DFT-r2SCAN predicts that a neutral O vacancy (2-fold site) in ZnV2O6 [Amm2] (36-atom cell) has a largest shift of a host atom of 0.500 Å.
DFT-PBEsol predicts that neutral hydrogen in an interstitial position (H_i) in ordered Ba0.5Sr1.5Zn [C2/m, No. 12] (pure-element reservoirs, 36-atom supercell) has a defect formation energy of -0.72 eV.
DFT-PBEsol gives a (110)-oriented MgYAu2 surface [P4/mmm, No. 123] (t_film = 9.6 Å) (remark: doubtful) a density of states within about 0.2 eV of the Fermi level of 0.635 states/eV per atom.
LAK predicts that zirconium incorporated on the tantalum sublattice (ZrTa) in TaSiC2 [P-4m2, No. 115] (1-in-8 replacement) has a density of states within about 0.4 eV of the Fermi level of 0.222 states/eV per atom.
HSE06+D3(BJ) gives a sheet of WSeTe [C2/m, No. 12] (4L) a computed band gap of 0.00 eV.
DFT-HSE06 predicts that a neutral missing platinum atom (VPt) (next to 2 Ge and 10 Pt) in Pt7Ge [Fm-3m, No. 225] (calculated in a cell of 32 atoms) has a density of states within about 0.4 eV of the Fermi level of 0.675 states/eV per atom.
DFT-HSE06 gives a (11-20) film of MgZn2P2 (with a thickness of about 8 Å, orientation given in the ordered crystal's own axes) a computed band gap of 1.66 eV.
DFT-HSE06 predicts that a (110) film of NbRh2Al (ca. 8 Å thick, outermost aluminum exchanged for gallium) has a work function of 4.47 eV.
DFT-HSE06 gives PbTi2SnO6 [Amm2, No. 38] a lattice constant a of 3.795 Å, a lattice constant b of 7.562 Å and a lattice constant c of 9.531 Å.
DFT (LDA) predicts that the (110) surface plane of ZnTiO3 (zinc metatitanate) [Cmc21, No. 36] (t_film = 11.8 Å) has an electron affinity of 4.67 eV.
WC predicts that BaScTe3 [C2/m, No. 12] has a mean electron mass of 0.50 m_e.
DFT-PBEsol predicts that a (100)-oriented ZrInAl2 surface [I-4m2, No. 119] (t_film = 4.0 Å) has a computed band gap of 0.00 eV.